crystal & space group & system & lab value & functional & remark & result \\
\hline
CaCoN3 & C2/m & - & - & r2SCAN and HSE06 & - & static dielectric constant κ 11.0 \\
chalcopyrite ZnSnN2 & - & holes & - & r2SCAN with spin–orbit coupling & The undoped crystal's own electrons and holes change the coefficient by 10 μV/K or more up to 10¹⁹ per cm³ at 600 K and up to 10²⁰ at 900 K, and the second set's often at heavier doping and lower temperature too. Those values, of which some even have their sign reversed, hang on the gap, and on giving electrons and holes the same relaxation time. r2SCAN usually makes a gap too narrow. HSE06 gives these bands a gap of 1.18 eV & peak thermoelectric power factor per relaxation time at 300 K 20 ×10¹⁰ W/(m K² s); peak thermoelectric power factor per relaxation time at 600 K 56 ×10¹⁰ W/(m K² s); peak thermoelectric power factor per relaxation time at 900 K 91 ×10¹⁰ W/(m K² s) \\
Sc(H2PO4)3 & R3c & - & - & DFT-r2SCAN & signs depend on the cell's orientation & piezoelectric strain constant d15 4.0 pC/N; piezoelectric strain constant d22 -1.8 pC/N; piezoelectric strain constant d31 -3.0 pC/N; piezoelectric strain constant d33 7.7 pC/N \\
CrNbS5 & P21/m & at 300 K & - & r2SCAN+rVV10 & - & Λ_median of heat-carrying phonons 37 nm; median vg of heat-carrying phonons 2.5 km/s; thermal-conductivity-weighted median phonon lifetime 14 ps \\
LaNiSb & F-43m & - & - & DFT-r2SCAN & - & avg. on-site spring constant k of La 136 N/m; avg. on-site spring constant k of Ni 35 N/m; avg. on-site spring constant k of Sb 111 N/m \\
La3SbN2 & Pmmn & - & - & r2SCAN with spin–orbit coupling & The undoped crystal's own electrons and holes change the coefficient by 10 μV/K or more up to 10¹⁸ per cm³ at 300 K, up to 10¹⁹ at 600 K and up to 10²⁰ at 900 K, and the second set's often at heavier doping and lower temperature too. Those values hang on the gap, and on giving electrons and holes the same relaxation time. r2SCAN usually makes a gap too narrow. HSE06 gives these bands a gap of 0.25 eV & S (undoped, 300 K) -38 μV/K; S (undoped, 600 K) 12 μV/K; S (undoped, 900 K) 24 μV/K \\
CuCd2(PO4)2 & P-1 & - & - & DFT-r2SCAN & without LO-TO splitting & top zone-centre optical mode 1067 cm-1 \\
LaCuAl3 & I4mm & - & - & DFT-r2SCAN & - & EPC constant λ 0.24; share of the total EPC constant due to the three lowest-frequency phonon branches 31 %; superconducting critical temperature Tc 0.00 K; anisotropic superconducting transition temperature 0.00 K; renormalized Sommerfeld coefficient γ0(1 + λep) 4.1 mJ/(K² mol of formula units); DOS at EF summed over both spin channels 0.28 per eV per atom \\
Cu2Al2TeS3 & C2 & - & - & DFT-r2SCAN & - & calculated VBM–CBM gap 1.62 eV \\
TeS2O8 & C2/m & - & - & r2SCAN+rVV10 & - & calculated VBM–CBM gap 2.25 eV \\
YBiMg2O6 & R3 & - & - & DFT-r2SCAN & - & avg. on-site spring constant k of Y 235 N/m; avg. on-site spring constant k of Bi 471 N/m; avg. on-site spring constant k of Mg 160 N/m; avg. on-site spring constant k of O 183 N/m \\
Gd2Cl3 & C2/m & - & band gap = 0.85 eV (from slope of log resistivity vs 1/T, resistivity versus temperature) & r2SCAN+rVV10 & - & calculated VBM–CBM gap 0.71 eV \\
Bi2SiO5 & C2/c & - & - & DFT-r2SCAN & - & largest ωLO among the polar modes 985 cm-1 \\
BiTaO4 & Pnc2 & - & - & DFT-r2SCAN & signs depend on the cell's orientation & r51^ion 9.57 pm/V; r33^ion 6.29 pm/V; r23^ion 4.93 pm/V; r13^ion 4.38 pm/V; r42^ion 3.64 pm/V \\
marcasite-type NiSe2 & - & - & - & DFT-r2SCAN & - & Ni a-axis RMS displacement at 298 K 0.085 Å; Ni rms displacement from equilibrium along b, ⟨u_b²⟩^(1/2), at 298 K 0.084 Å; u_rms,∥c(Ni, 298 K) 0.088 Å; Se a-axis RMS displacement at 298 K 0.075 Å; Se rms displacement from equilibrium along b, ⟨u_b²⟩^(1/2), at 298 K 0.075 Å; u_rms,∥c(Se, 298 K) 0.086 Å \\
AuAsO4 & C2/c & temperature: 600 K & - & DFT-r2SCAN & - & ω at 50% κph accumulation 44 cm-1; ω at 90% κph accumulation 185 cm-1 \\
CuRuTeO6 & C2/c & - & - & PBEsol+U & - & largest ωLO among the polar modes 684 cm-1 \\
HfTiS4 & P2/m & temperature: 300 K & - & r2SCAN+rVV10 & - & ω at 50% κph accumulation 41 cm-1; ω at 90% κph accumulation 134 cm-1 \\
Ba2ZnMoO6 & Fm-3m & temperature: 300 K & - & DFT-r2SCAN & - & phonon frequency at 50% of cumulative κ_lat (grain size 100 nm) 101 cm-1; phonon frequency at 90% of cumulative κ_lat (grain size 100 nm) 354 cm-1 \\
Cu2SiSe2S & Cmc21 & - & - & DFT-r2SCAN & - & αe 0.168; stabilisation energy of the electron polaron 6.7 meV; electron polaron effective mass 0.19 m_e; valence-band Fröhlich constant 0.326; hole polaron binding energy 13 meV; polaron effective mass mp* (holes) 0.74 m_e \\
Ca2NiWO6 & P21/c & at 300 K & - & r2SCAN+U & - & Λ_median of heat-carrying phonons 33 nm; median vg of heat-carrying phonons 3.2 km/s; thermal-conductivity-weighted median phonon lifetime 9.1 ps \\
BeGeN2 & Pna21 & holes & - & r2SCAN with spin–orbit coupling & - & highest power factor normalised by the relaxation time at 300 K with a Seebeck coefficient of magnitude no less than 100 microvolts per K 13 ×10¹⁰ W/(m K² s) \\
KCuO & I4/mmm & - & - & DFT-r2SCAN & - & vibrational free energy F_vib at T = 50 K 44 meV/atom; vibrational free energy F_vib at T = 100 K 40 meV/atom; vibrational free energy F_vib at T = 200 K 23 meV/atom; vibrational free energy F_vib at T = 298 K -4 meV/atom; vibrational free energy F_vib at T = 600 K -126 meV/atom; vibrational free energy F_vib at T = 1000 K -346 meV/atom \\
BaSrVS4 & P21/m & - & - & r2SCAN+rVV10 & - & Ba a-axis RMS displacement at 298 K 0.127 Å; Ba rms displacement from equilibrium along b, ⟨u_b²⟩^(1/2), at 298 K 0.123 Å; u_rms,∥c(Ba, 298 K) 0.099 Å; Sr a-axis RMS displacement at 298 K 0.115 Å; Sr rms displacement from equilibrium along b, ⟨u_b²⟩^(1/2), at 298 K 0.162 Å; u_rms,∥c(Sr, 298 K) 0.103 Å \\
Ag2CdSnS4 & Pm & electrons & - & r2SCAN with spin–orbit coupling & The undoped crystal's own electrons and holes change the coefficient by 10 μV/K or more up to 10¹⁹ per cm³ at 300 K, up to 10¹⁹ at 600 K and up to 10²⁰ at 900 K, and the second set's often at heavier doping and lower temperature too. Those values hang on the gap, and on giving electrons and holes the same relaxation time. r2SCAN can close a real gap. HSE06 gives these bands a gap of 0.41 eV & thermopower S with 1e+18 carriers/cm³ at 900 K -52 μV/K; thermopower S with 1e+19 carriers/cm³ at 900 K -60 μV/K; thermopower S with 1e+20 carriers/cm³ at 900 K -104 μV/K \\
InAl2As3 & Cc & at 600 K & - & r2SCAN+rVV10 & - & lattice heat conductivity 8.9 W/(m K); lattice thermal conductivity κl in the absence of isotopic disorder 8.9 W/(m K); lattice thermal conductivity κL for 100 nm grains 4.0 W/(m K); lattice component of thermal diffusivity 5.4 mm²/s; CV/V 1.66 MJ/(m³ K); Cv-weighted anharmonic phonon linewidth as % of frequency 0.98 \\
AgAsTeO6 & P-31c & temperature: 600 K & - & DFT-r2SCAN & - & Λ_median of heat-carrying phonons 3.5 nm; median vg of heat-carrying phonons 2.4 km/s; thermal-conductivity-weighted median phonon lifetime 1.2 ps \\
BaCuSn2 & Cmcm & - & - & PBEsol with spin–orbit coupling & - & median phonon energy weighted by contribution to the resistivity at 77 K 7.7 meV \\
Zr3Al4C6 & R-3m & - & - & DFT-r2SCAN & - & a-axis CTE at 300 K 4.9 ×10⁻⁶ K⁻¹; b-axis CTE at 300 K 4.9 ×10⁻⁶ K⁻¹; αc(300 K) 7.8 ×10⁻⁶ K⁻¹ \\
Ba2MgSi2O7 & C2/c & - & - & DFT-r2SCAN & - & ε_inf 2.88; lattice contribution to the static dielectric constant 5.96; optical refractive index 1.70; Δn 0.028; sub-bandgap reflectance 0.067; electronic part of the polarisability (αel) 16.5 Å³ per formula unit \\
Ag2MgSiSe3S & Cm & - & - & r2SCAN with spin–orbit coupling & - & intrinsic electrical conductivity divided by the relaxation time at 900 K 0.0018 ×10¹⁸ per Ω m s \\
LiBeN & P21/c & at 600 K & - & DFT-r2SCAN & - & Λ_median of heat-carrying phonons 8.7 nm; median vg of heat-carrying phonons 5.2 km/s; thermal-conductivity-weighted median phonon lifetime 1.5 ps \\